First-principles data

amorphous SiO2 with 4.1 OH per nm², surface O atom (bonded to Si, and to Mo of the adsorbate; 0.4 Å below the adsorbate-free surface's top heavy atom) beside the adsorbed product of the step O-H* + O-Mo(NtBu)2(NMe2)* → (O)2Mo(NtBu)2* + HNMe2 (earlier: Mo(NtBu)2(NMe2)2 binds at O-H and loses NMe2 as HNMe2), coverage 0.69 per nm² / HSE06 ΔSCF on r2SCAN+rVV10 geometries (remark: its lab check passed, but had no case like this; one small patch, and a learned potential made the glass; the surface is metastable, as it has a lower form; the product may have lower forms) / core-level O 1s binding energy (from the vacuum level of the adsorbate-free surface, calibrated to one measured line): 536.77 eV / core-level O 1s binding-energy shift (relative to the substrate's own line): -1.39 eV